Computed values

ordered In$_{0.125}$Ga$_{0.875}$N [Cm, No. 8] was studied in r2SCAN meta-GGA (remark: signs depend on the cell's orientation), where its optical-phonon contribution to the Pockels tensor element r$_{11}$ equals 1.11 pm/V, its optical-phonon contribution to the Pockels tensor element r$_{21}$ equals -0.69 pm/V, its optical-phonon contribution to the Pockels tensor element r$_{31}$ equals -0.70 pm/V, its optical-phonon contribution to the Pockels tensor element r$_{62}$ equals -0.40 pm/V, its optical-phonon contribution to the Pockels tensor element r$_{53}$ equals -0.41 pm/V and its optical-phonon contribution to the Pockels tensor element r$_{42}$ equals -0.09 pm/V.

Within r2SCAN and r2SCAN+rVV10, La$_3$Au$_3$Sb$_4$ [I$\bar{4}$3d, No. 220] (remark: signs depend on the cell's orientation) is found to have an optical-phonon contribution to the Pockels tensor element r$_{41}$ of -0.10 pm/V.

Within r2SCAN meta-GGA, Nd$_2$AlO$_3$N [I4mm, No. 107] (remark: signs depend on the cell's orientation) is found to have an optical-phonon contribution to the Pockels tensor element r$_{51}$ of -3.17 pm/V, an optical-phonon contribution to the Pockels tensor element r$_{33}$ of 2.35 pm/V and an optical-phonon contribution to the Pockels tensor element r$_{13}$ of -0.20 pm/V.

Within r2SCAN meta-GGA, Mg2TiO4 [P4122] (remark: signs depend on the cell's orientation) is found to have an optical-phonon contribution to the Pockels tensor element r$_{41}$ of -0.34 pm/V.

Within r2SCAN meta-GGA, B$_3$AsO$_6$ [C2, No. 5] (remark: signs depend on the cell's orientation) is found to have an optical-phonon contribution to the Pockels tensor element r$_{43}$ of -7.34 pm/V, an optical-phonon contribution to the Pockels tensor element r$_{63}$ of 5.35 pm/V, an optical-phonon contribution to the Pockels tensor element r$_{41}$ of 4.55 pm/V, an optical-phonon contribution to the Pockels tensor element r$_{61}$ of -4.90 pm/V, an optical-phonon contribution to the Pockels tensor element r$_{32}$ of -1.01 pm/V and an optical-phonon contribution to the Pockels tensor element r$_{12}$ of -1.13 pm/V.

Within r2SCAN and r2SCAN+rVV10, BaSrMgSb$_2$ [Cmc2$_1$, No. 36] (remark: signs depend on the cell's orientation) is found to have an optical-phonon contribution to the Pockels tensor element r$_{33}$ of 1.22 pm/V, an optical-phonon contribution to the Pockels tensor element r$_{23}$ of -1.35 pm/V, an optical-phonon contribution to the Pockels tensor element r$_{42}$ of -0.79 pm/V, an optical-phonon contribution to the Pockels tensor element r$_{13}$ of -1.24 pm/V and an optical-phonon contribution to the Pockels tensor element r$_{51}$ of -0.15 pm/V.

ordered MgTe$_{0.5}$Se$_{0.5}$ [R3m, No. 160] was studied in r2SCAN and r2SCAN+rVV10 (remark: signs depend on the cell's orientation), where its optical-phonon contribution to the Pockels tensor element r$_{13}$ equals -0.12 pm/V, its optical-phonon contribution to the Pockels tensor element r$_{22}$ equals -0.44 pm/V, its optical-phonon contribution to the Pockels tensor element r$_{51}$ equals -0.30 pm/V and its optical-phonon contribution to the Pockels tensor element r$_{33}$ equals 1.00 pm/V.

C$_{24}$H$_{20}$BNa [I$\bar{4}$2m, No. 121] was studied in r2SCAN and r2SCAN+rVV10 (remark: signs depend on the cell's orientation), where its optical-phonon contribution to the Pockels tensor element r$_{63}$ equals 0.29 pm/V and its optical-phonon contribution to the Pockels tensor element r$_{41}$ equals 0.17 pm/V.

3R-MoSeS [R3m] was studied in r2SCAN and r2SCAN+rVV10 (remark: signs depend on the cell's orientation), where its optical-phonon contribution to the Pockels tensor element r$_{33}$ equals -0.39 pm/V, its optical-phonon contribution to the Pockels tensor element r$_{22}$ equals 0.12 pm/V, its optical-phonon contribution to the Pockels tensor element r$_{13}$ equals -0.06 pm/V and its optical-phonon contribution to the Pockels tensor element r$_{51}$ equals -0.05 pm/V.

Within r2SCAN meta-GGA, Mg3TeO6 [R3] (remark: signs depend on the cell's orientation) is found to have an optical-phonon contribution to the Pockels tensor element r$_{33}$ of 0.18 pm/V, an optical-phonon contribution to the Pockels tensor element r$_{13}$ of -0.60 pm/V, an optical-phonon contribution to the Pockels tensor element r$_{11}$ of 0.07 pm/V, an optical-phonon contribution to the Pockels tensor element r$_{22}$ of 0.07 pm/V, an optical-phonon contribution to the Pockels tensor element r$_{41}$ of -0.14 pm/V and an optical-phonon contribution to the Pockels tensor element r$_{51}$ of 0.09 pm/V.

Within r2SCAN meta-GGA, MgSiP$_2$ [Pna2$_1$, No. 33] (remark: signs depend on the cell's orientation) is found to have an optical-phonon contribution to the Pockels tensor element r$_{33}$ of 0.56 pm/V, an optical-phonon contribution to the Pockels tensor element r$_{42}$ of 0.02 pm/V, an optical-phonon contribution to the Pockels tensor element r$_{23}$ of -0.16 pm/V, an optical-phonon contribution to the Pockels tensor element r$_{51}$ of -0.15 pm/V and an optical-phonon contribution to the Pockels tensor element r$_{13}$ of -0.23 pm/V.

wurtz-stannite Cu$_2$ZnSiS$_4$ was studied in r2SCAN meta-GGA (remark: signs depend on the cell's orientation), where its optical-phonon contribution to the Pockels tensor element r$_{33}$ equals -0.70 pm/V, its optical-phonon contribution to the Pockels tensor element r$_{23}$ equals 0.55 pm/V, its optical-phonon contribution to the Pockels tensor element r$_{51}$ equals 0.59 pm/V, its optical-phonon contribution to the Pockels tensor element r$_{42}$ equals 0.35 pm/V and its optical-phonon contribution to the Pockels tensor element r$_{13}$ equals 0.12 pm/V.

IrSi$_3$As$_2$ [P1, No. 1] was studied in r2SCAN meta-GGA (remark: signs depend on the cell's orientation), where its optical-phonon contribution to the Pockels tensor element r$_{33}$ equals 0.42 pm/V, its optical-phonon contribution to the Pockels tensor element r$_{31}$ equals 0.21 pm/V, its optical-phonon contribution to the Pockels tensor element r$_{53}$ equals 0.05 pm/V, its optical-phonon contribution to the Pockels tensor element r$_{21}$ equals 0.29 pm/V, its optical-phonon contribution to the Pockels tensor element r$_{11}$ equals 0.20 pm/V and its optical-phonon contribution to the Pockels tensor element r$_{23}$ equals 0.23 pm/V.

CsXeF7 [P213] was studied in r2SCAN meta-GGA (remark: signs depend on the cell's orientation), where its optical-phonon contribution to the Pockels tensor element r$_{41}$ equals -1.09 pm/V.

Within r2SCAN meta-GGA, ZnTiAs$_2$O$_6$ [Cm, No. 8] (remark: signs depend on the cell's orientation) is found to have an optical-phonon contribution to the Pockels tensor element r$_{33}$ of -4.94 pm/V, an optical-phonon contribution to the Pockels tensor element r$_{11}$ of 3.18 pm/V, an optical-phonon contribution to the Pockels tensor element r$_{62}$ of -1.01 pm/V, an optical-phonon contribution to the Pockels tensor element r$_{21}$ of 0.08 pm/V, an optical-phonon contribution to the Pockels tensor element r$_{51}$ of -0.60 pm/V and an optical-phonon contribution to the Pockels tensor element r$_{13}$ of 0.60 pm/V.

Within r2SCAN and r2SCAN+rVV10, Ga$_2$Te$_5$ [Cc, No. 9] (remark: signs depend on the cell's orientation) is found to have an optical-phonon contribution to the Pockels tensor element r$_{33}$ of -1.60 pm/V, an optical-phonon contribution to the Pockels tensor element r$_{13}$ of -0.22 pm/V, an optical-phonon contribution to the Pockels tensor element r$_{51}$ of 2.08 pm/V, an optical-phonon contribution to the Pockels tensor element r$_{11}$ of 1.25 pm/V, an optical-phonon contribution to the Pockels tensor element r$_{31}$ of 0.52 pm/V and an optical-phonon contribution to the Pockels tensor element r$_{42}$ of -0.51 pm/V.

SrAl$_2$As$_2$O$_7$ [R32, No. 155] was studied in r2SCAN meta-GGA (remark: signs depend on the cell's orientation), where its optical-phonon contribution to the Pockels tensor element r$_{11}$ equals -0.34 pm/V and its optical-phonon contribution to the Pockels tensor element r$_{41}$ equals -0.10 pm/V.

Within r2SCAN meta-GGA, BaCu$_2$GeS$_4$ [P3$_1$21, No. 152] (remark: signs depend on the cell's orientation) is found to have an optical-phonon contribution to the Pockels tensor element r$_{11}$ of -0.74 pm/V and an optical-phonon contribution to the Pockels tensor element r$_{41}$ of -0.25 pm/V.

AgScSeS [R3m, No. 160] was studied in r2SCAN meta-GGA (remark: signs depend on the cell's orientation), where its optical-phonon contribution to the Pockels tensor element r$_{22}$ equals -1.69 pm/V, its optical-phonon contribution to the Pockels tensor element r$_{33}$ equals 0.42 pm/V, its optical-phonon contribution to the Pockels tensor element r$_{51}$ equals -1.42 pm/V and its optical-phonon contribution to the Pockels tensor element r$_{13}$ equals -1.27 pm/V.

Within r2SCAN and r2SCAN+rVV10, BiGaTe [Cm, No. 8] (remark: signs depend on the cell's orientation) is found to have an optical-phonon contribution to the Pockels tensor element r$_{11}$ of 3.53 pm/V, an optical-phonon contribution to the Pockels tensor element r$_{31}$ of 1.46 pm/V, an optical-phonon contribution to the Pockels tensor element r$_{13}$ of 1.20 pm/V, an optical-phonon contribution to the Pockels tensor element r$_{62}$ of 0.19 pm/V, an optical-phonon contribution to the Pockels tensor element r$_{51}$ of 0.77 pm/V and an optical-phonon contribution to the Pockels tensor element r$_{23}$ of 0.36 pm/V.

Within r2SCAN meta-GGA, Li$_2$O$_2$ [P$\bar{6}$2m, No. 189] (remark: signs depend on the cell's orientation) is found to have an optical-phonon contribution to the Pockels tensor element r$_{11}$ of 0.23 pm/V.

Within r2SCAN meta-GGA, InGeSbO$_6$ [P4$_2$nm, No. 102] (remark: signs depend on the cell's orientation) is found to have an optical-phonon contribution to the Pockels tensor element r$_{33}$ of 0.05 pm/V, an optical-phonon contribution to the Pockels tensor element r$_{13}$ of -0.08 pm/V and an optical-phonon contribution to the Pockels tensor element r$_{51}$ of -0.04 pm/V.

BiAlSe$_3$ [Ama2, No. 40] was studied in r2SCAN and r2SCAN+rVV10 (remark: signs depend on the cell's orientation), where its optical-phonon contribution to the Pockels tensor element r$_{42}$ equals -1.30 pm/V, its optical-phonon contribution to the Pockels tensor element r$_{51}$ equals 2.96 pm/V, its optical-phonon contribution to the Pockels tensor element r$_{23}$ equals -0.47 pm/V, its optical-phonon contribution to the Pockels tensor element r$_{33}$ equals -2.29 pm/V and its optical-phonon contribution to the Pockels tensor element r$_{13}$ equals 1.03 pm/V.

Within r2SCAN meta-GGA, MgZnSnF$_6$ [P312, No. 149] (remark: signs depend on the cell's orientation) is found to have an optical-phonon contribution to the Pockels tensor element r$_{22}$ of 0.60 pm/V and an optical-phonon contribution to the Pockels tensor element r$_{41}$ of -0.18 pm/V.